[LDA] B₂CS(11-20) (R3m, #160), 8.7-Å-thick slab: E_vac − E_VBM = 4.8 eV
[PBE] cubic K3Sb (Fm-3m), (110) surface, 5.9 Å film: E_vac − E_VBM = 2.2 eV; vs experimental value: K3Sb (phase not stated): ionisation energy 2.6 eV (film, effective photoemission threshold of photocathode)
[r²SCAN+D3(BJ)-ATM] antifluorite K2O (Fm-3m), (110) surface, 6.7 Å film: E_vac − E_VBM = 2.6 eV
[r²SCAN+D3(BJ)-ATM] H2ZnO2 (P-3m1), sheet, 2 layers: E_vac − E_VBM = 4.0 eV
[HSE06@PBE] α-quartz SiO2 (P3221), (0001) surface, 5.5 Å film: E_vac − E_VBM = 9.6 eV; vs experimental value: SiO2 (amorphous): ionisation energy 9.4 eV
[HSE06@PBE] MoSeTe (Pmma, #51), two-dimensional structure, thickness 1 layer: E_vac − E_VBM = 5.1 eV
[LDA] ordered HgS₀.₅Te₀.₅(11-20) (R3m, #160), 8.8-Å-thick slab: E_vac − E_VBM = 5.4 eV
[PBE+D3(BJ)] Sb₂STe₂ (R3m, #160), two-dimensional structure, 2 monolayers (remark: doubtful): E_vac − E_VBM = 4.2 eV
[HSE06] rubidium fluoride (RbF), slab cut parallel to the (001) plane, roughly 11 angstroms thick: E_vac − E_VBM = 7.2 eV
[PBEsol] ferroelectric lithium metaniobate(11-20), 5.1-Å-thick slab: E_vac − E_VBM = 6.4 eV
[PBEsol] ScGa₂InN₄(11-20) (P3m1, #156), 8.4-Å-thick slab: E_vac − E_VBM = 4.9 eV
[PBE0@PBE] ordered GeS₀.₇₅Se₁.₂₅(100) (C2, #5), 15.3-Å-thick slab: E_vac − E_VBM = 6.8 eV